DFT results

RhNi6AgAl8 (Cmmm)
functional: GGA-PBEsol
atomic volume: 12 A^3/atom

MgCo4Ga3 (R-3m)
functional: PET-OMat-S (machine-learned potential)
bulk modulus K: 155 GPa

Mn7Co intermetallic (R-3m, rhombohedral)
functional: HSE
mean density of states in a window of roughly ±0.2 eV centred on EF: 0.455 states/eV per atom
DOS spin polarization near EF: -36.41 %
highest spin magnetic moment among all atomic sites: 4.285 μ_B

C3H6CrN2O6 (P2_1/m, monoclinic)
functional: r²SCAN+rVV10
remark: doubtful: two programs disagree under rVV10
lattice constant a: 7.468 angstrom
shortest bond length from Cr to its first coordination sphere: 1.561 angstrom
longest Cr bond length in the first coordination shell: 1.561 angstrom

Na3NbS2Se2 (Cmm2, orthorhombic)
functional: GGA-PBEsol
mass density: 1.872 g/cm3
mean distance to the closest neighbouring atom: 2.509 angstrom
lattice constant a: 9.622 angstrom
b lattice parameter: 10.13 angstrom
c-axis lattice parameter: 6.987 angstrom
mean distance d_avg of the 4 nearest atoms from the Na site: 2.873 angstrom

strontium calcium oxide (SrCa3O4) (Pm-3m, cubic)
functional: HSE
computed band gap: 5.0 eV

calcium nickel tin carbide (Ca2Ni6SnC) (R-3m, rhombohedral)
functional: BLYP
mean density of states in a window of roughly ±0.2 eV centred on EF: 0.538 states/eV per atom

Ca3Sc3Si2TaO14 (P321, trigonal)
functional: r²SCAN
atomic volume: 13 A^3/atom